DFT results

Mg2ZrTiO6 in R3, -2.4% biaxial strain in the (11-20) plane
functional: rigid-ion Morse (force field)
mean atomic volume: 10.7 A^3/atom

Pd₃PtCu₄ in #123, P4/mmm-ordered, unlike-pair fraction 33%
functional: hybrid DFT (HSE06)
computed bandgap energy: 0.00 eV